Simulation summary

With PBE0-D3(BJ)//ωB97X-D3(BJ), we obtain for the gas-phase dissociative electron attachment e⁻ + TaCl4Br → TaCl4⁻ + Br (remark: not checked against measurements; a ground state's spin is unsure) a thermochemical threshold energy at 0 K of 1.18 eV. Calculations on the transition state of the gas-phase reaction HfCp2Cl2 + Si(NH2)3 → HfCp2Cl + SiCl(NH2)3 (doublet path; second reactant: a molecular model of a K centre, which is a threefold Si with an unpaired electron; surface modeled: silicon nitride) with ωB97X-D3(BJ) yield a magnitude of the imaginary frequency of 353 cm-1, a Hf-Si distance (additional bond between the two reactants) of 4.19 Å, a Hf-Si Mayer bond order (additional bond between the two reactants) of 0.18, a total Hirshfeld charge on the first reactant's atoms of -0.03 e and a net spin population on the first reactant's atoms of 0.42. Calculations on an O atom (bonded to 1 Ga and 2 Zn; 3.95 Å from the defect) at an O vacancy (charge +2; the missing O was bonded to 2 In and 1 Ga; nearest metals In at 2.2 Å, Ga at 2.3 Å, In at 2.4 Å, In at 3.3 Å and Ga at 3.6 Å) in low-density non-crystalline InGaZnO4 (mass density 5.53 g/cm³) with HSE06 on r2SCAN geometries (remark: such values missed their lab check; a learned potential made the glass) yield a quadrupole coupling C_Q of ¹⁷O of 4.44 MHz. Calculations on an O atom (bonded to 1 In and 2 Ga at 1.93 to 2.05 Å) in a-InGaO (In:Ga = 2:1) (defect-free, melt-quenched sample 2) with HSE06 on r2SCAN geometries (remark: such values missed their lab check; a learned potential made the glass) yield a quadrupole coupling C_Q of ¹⁷O of 5.99 MHz. Calculations on the [001] step on the (110) surface of Mo (#229) (vicinal (750), 13.3 Å terraces, step height 1 ML, no reconstruction, Mo site with CN = 11 for r_cut = 3.25 Å) with GGA-PBEsol yield an outward displacement from the bulk site (normal to the vicinal surface) of -0.01 Å, a mean change in its bond lengths from the bulk of -0.3 % and a centre of its occupied d states (relative to the Fermi level) of -2.29 eV. With HSE06 hybrid DFT, we obtain for nitrogen substituting for oxygen in amorphous indium gallium zinc oxide (In:Ga:Zn = 3:1:1) (on O site, pre-defect bond distances to Zn/In/In = 1.91/2.02/2.03 Å) (remark: a learned potential made the glass; not checked against measurements, and a related check on crystals missed; one site in one model) a reaction energy of filling the O vacancy (negative if favourable) (from ½N2, charge 0 when empty and -1 when filled, Fermi level at the conduction band minimum) of 1.47 eV. With HSE06 ΔSCF on r2SCAN geometries, we obtain for B at the C position paired with F at the C position (B_C–F_C) in 4H-SiC (#186) (4H polytype, charge 0, on the C site with 4 Si at 1.89 Å, atom: F with 2 Si at 1.78 to 1.79 Å, part of the defect) (remark: such values missed their lab check, which had only other elements) a core-level F 1s binding-energy shift (relative to F on C's site at charge +1) of -0.35 eV. Calculations on the gas-phase reaction HfCp2Cl2 + SiH(OSiH3)3 → HfHCp2Cl + SiCl(OSiH3)3 (second reactant: a molecular model of a hydride; surface modeled: silica) with ωB97M-V//ωB97X-D3(BJ) yield a Eckart tunneling factor at the highest transition state (100 °C) of 1, a Eckart tunneling factor at the highest transition state (200 °C) of 1, a Eckart tunneling factor at the highest transition state (300 °C) of 1 and a Eckart tunneling factor at the highest transition state (400 °C) of 1. Calculations on the reaction AcOH → OAc* + H* (by O-H scission, opening one of the surface's Si-O bonds; AcOH = acetic acid) on methylated amorphous SiO2 (a model of SiOCH), with 2.8 Si-CH3 and 1.4 OH per nm² (1.45 nm² cell) with optB88-vdW//r2SCAN+rVV10 (remark: r2SCAN+rVV10 missed its lab check on barriers; a lower, reacted state exists; one patch of a glass that a learned potential made; the slab may have a lower form) yield an activation barrier (from the adsorbed state) of 1.66 eV. With optB88-vdW//rev-vdW-DF2, we obtain for the reaction CN* → C* + N* on Al/Ni-terminated NiAl(110) precovered with 10.7 O per nm² (0.94 nm² cell) (remark: the same calculation in rev-vdW-DF2 missed its lab check on clean surfaces' barriers; the surface itself rearranges) an activation barrier from the adsorbed reactant of 1.85 eV, a reverse activation barrier from the separately adsorbed products of 2.05 eV and an energy of the transition state less that on the clean surface, both relative to the gas of 0.23 eV. With rev-vdW-DF2//r2SCAN+rVV10, we obtain for InCl3 on the hydroxylated (-111) facet of monoclinic-phase ZrO2 bearing 4.5 bridging OH nm⁻² (adsorbed as the whole molecule, 0.75 per square nanometre) (remark: not checked against measurements; counts from the monomer, though the vapour can be largely dimers; a bond of the surface opens) an adsorption energy (negative if bound) of -2.59 eV. Calculations on P at the N position paired with a H interstitial defect (P_N–H_i) in wurtzite GaN (#186) (charge +1, Cs symmetry, local vibrational mode: the 5th highest of 6 found about its light atoms, mostly of atoms other than the defect's H, in a phonon gap) with r2SCAN meta-GGA (remark: its lab check passed, but had no case like this; the structure may be metastable in r2SCAN) yield an isotope shift of the harmonic wavenumber (D in place of the defect's H) of -7.0 cm-1 and a harmonic H/D wavenumber ratio (D in place of the defect's H) of 1.016.